Computed values

TiRe4N3 (P-6m2) by DFT (r2SCAN) => net magnetic moment μ 0.0 μB per atom
TiZn4 (I4/m, No. 87), non-spin-polarized by DFT (r2SCAN) => formation enthalpy 0.0 eV per atom
HfOSe (P213, No. 198), temperature: 300 by DFT (r2SCAN) => phonon thermal conductivity along the c axis at room temperature from r2SCAN Boltzmann transport calculations 7.95 W/mK
β-Bi2Pd by r2SCAN+rVV10 => net magnetic moment μ 0.0 μB per atom